Simulation summary

crystal & space group & case & method & remark & result \\
\hline
RuFe$_2$ZnC & #123 & uniaxial [001] strain of +3.6% & HSE & doubtful & density of states within about 0.2 eV of the Fermi level 0.243 states/eV per atom; spin polarisation near the Fermi level -13.40 %; largest spin moment on one atom 2.700 μB \\
Ti4W5 & I4/mmm & - & HSE & - & density of states within about 0.2 eV of the Fermi level 0.869 states/eV per atom \\
CuAuAgSn2 & P3m1 & - & HISS & - & density of states within about 0.2 eV of the Fermi level 0.333 states/eV per atom \\
Ti$_2$W$_5$ & #69 & - & GGA-PBEsol & - & density of states within about 0.2 eV of the Fermi level 0.889 states/eV per atom \\
Fe$_2$Co & #139 & - & r²SCAN & - & density of states within about 0.2 eV of the Fermi level 0.341 states/eV per atom; mean Fermi velocity 6.262 10⁵ m/s; spin polarisation near the Fermi level -19.32 %; shear modulus (Hill average) 104.1 GPa; Young's modulus (Hill average) 265.2 GPa; largest spin moment on one atom 2.938 μB \\
BaCu$_4$P$_2$ & #166 & - & BEEF-vdW & - & density of states within about 0.2 eV of the Fermi level 0.247 states/eV per atom \\
MgIrSn$_2$ & #63 & uniaxial [001] strain of -3% & GGA-PBEsol & - & density of states within about 0.2 eV of the Fermi level 0.298 states/eV per atom; energy relative to the unstrained cell 6.946 meV/atom; uniaxial stress, positive in tension -3.604 GPa \\
Hf$_2$ZrTiN$_4$ & #12 & uniaxially strained by +2% along [100], zero transverse strain & WC & - & density of states within about 0.2 eV of the Fermi level 0.371 states/eV per atom \\
Zr$_2$Zn$_3$Al$_3$ & #47 & +1.5% biaxial (100) strain at constant perpendicular cell length & GGA-PBEsol & - & density of states within about 0.2 eV of the Fermi level 0.303 states/eV per atom; energy relative to the unstrained cell 5.645 meV/atom; mean in-plane stress, positive in tension 3.731 GPa \\
AuAg8 & I4/mmm & +0.5% biaxial strain in the (001) plane & OFR2 & - & density of states within about 0.2 eV of the Fermi level 0.270 states/eV per atom \\
BaIrSn & #129 & - & BLYP & - & density of states within about 0.2 eV of the Fermi level 0.633 states/eV per atom \\
CSi7 & P-4m2 & +3% uniaxial strain along [110] & TPSS & - & density of states within about 0.2 eV of the Fermi level 0.037 states/eV per atom \\